* PrRuSn (space group Pnma, No. 62): r²SCAN DOS at the Fermi level 0.58 per eV per atom
* Hf3N8NbSc4 (space group R-3m, No. 166): r²SCAN DOS at the Fermi level 0.26 per eV per atom
* In5Mn2Ti4 (space group P2/m, No. 10): r²SCAN DOS at the Fermi level 0.53 per eV per atom
* TiNbMoRh (space group P4mm): r²SCAN DOS at the Fermi level 0.39 per eV per atom
* TaNbW2 (space group F-43m): r²SCAN DOS at the Fermi level 0.73 per eV per atom
* AgAuGa4 (space group P4/mmm, No. 123): r²SCAN DOS at the Fermi level 0.29 per eV per atom
* Au4BaIn2 (space group I4/mmm, No. 139): r²SCAN DOS at the Fermi level 0.31 per eV per atom
* α-B2Mo (space group P6/mmm, No. 191): r²SCAN DOS at the Fermi level 0.49 per eV per atom
* AgBa2Pd3Sb4 (space group P-4m2, No. 115): r2SCAN+rVV10 DOS at the Fermi level 0.43 per eV per atom
* BaMnSi (space group P4/nmm, No. 129): r2SCAN+rVV10 DOS at the Fermi level 0.16 per eV per atom
* Pt4CuZn (space group P4/mmm): r²SCAN DOS at the Fermi level 0.62 per eV per atom
* Ga12MnY4 (space group Im-3m, No. 229): r²SCAN DOS at the Fermi level 0.26 per eV per atom
* MnNi2Pd6 (space group C2/m, No. 12): r²SCAN DOS at the Fermi level 0.55 per eV per atom
* Al2Au5Cu5 (space group C2/m, No. 12): r²SCAN DOS at the Fermi level 0.30 per eV per atom
* NaCu4F8 (space group C2/m): r2SCAN+U DOS at the Fermi level 0.95 per eV per atom
* Al5Cu4Pd (space group P4/mmm, No. 123): r²SCAN DOS at the Fermi level 0.21 per eV per atom
* CuP2U (space group I4/mmm, No. 139): r²SCAN DOS at the Fermi level 0.65 per eV per atom
* Cu3NiS4 (space group I-42m, No. 121): r²SCAN DOS at the Fermi level 0.73 per eV per atom
* Al3FeSc12 (space group Cmmm, No. 65): r²SCAN DOS at the Fermi level 0.78 per eV per atom
* HfPdTi (space group P4/nmm, No. 129): r²SCAN DOS at the Fermi level 0.60 per eV per atom
* AuBrHg3 (space group R-3m, No. 166): r2SCAN+rVV10 DOS at the Fermi level 0.16 per eV per atom
* Hf8In (space group I4/mmm, No. 139): r²SCAN DOS at the Fermi level 0.84 per eV per atom
* BaCaN (space group P3m1): r2SCAN+rVV10 DOS at the Fermi level 0.33 per eV per atom
* Ge4La3Rh4 (space group Immm, No. 71): r²SCAN DOS at the Fermi level 0.48 per eV per atom
* MgRhZn4 (space group F-43m, No. 216): r²SCAN DOS at the Fermi level 0.35 per eV per atom
* Sr2Pt4InGa3 (space group P-4m2): r²SCAN DOS at the Fermi level 0.44 per eV per atom
* RhY2Zn (space group Amm2, No. 38): r²SCAN DOS at the Fermi level 0.71 per eV per atom
* AuPtScY (space group P4mm, No. 99): r²SCAN DOS at the Fermi level 0.69 per eV per atom
* AlMgSc2 (space group P4/mmm, No. 123): r²SCAN DOS at the Fermi level 0.50 per eV per atom
* La5V3O7Se6 (space group Pmmn): r²SCAN DOS at the Fermi level 0.34 per eV per atom
* Nb2AuGa (space group P4/mmm): r²SCAN DOS at the Fermi level 0.61 per eV per atom
* Cl6Cu2K2Li (space group C2/m, No. 12): r2SCAN+U+rVV10 DOS at the Fermi level 0.37 per eV per atom